Formula & System & Method & Remark & Result \\
\hline
Mo(110) with a (2×1) array of threefold-coordinated O adatoms at a coverage of 0.5 ML & reaction RuO4 → RuO3* + O*, in-plane cell area 1.12 nm², pressure of the gas 10 Pa & transition-state theory on rev-vdW-DF2//r²SCAN+rVV10 & this method missed its lab check on sticking probabilities; a higher saddle may lie on the way; includes a rearrangement of the surface; other bonds change too; the adsorbed molecule has a nearly broken bond & Arrhenius activation energy of the reaction from the adsorbed state at 250 °C 0.40 eV; log10 of the rate constant from the adsorbed state in s⁻¹ at 250 °C 9.5; log10 of the forward rate per site in s⁻¹ at 250 °C, ignoring the reverse reaction 4.3 \\
MgCu2 Laves phase & r²SCAN geometry & r²SCAN + Boltzmann transport with a constant mean free path & this method missed its lab check & Hall carrier density at 295 K from the absolute value of the average Hall coefficient 3.26 ×10²² cm⁻³; ratio of Hall mobility to mean free path (in nm) at 295 K 2.39 cm² V⁻¹ s⁻¹ \\
gaseous TeH(SMe) & name: hydrido(methanethiolato)tellurium & ωB97M-V without VV10//ωB97X-D3(BJ) & - & molecular dipole moment 1.42 D \\
gas-phase dissociation C2H6⁺ → CH3⁺ + CH3 & parent molecule: ethane & ωB97M-V//ωB97X-D3(BJ) & not checked against measurements & dissociation energy D_0 2.27 eV \\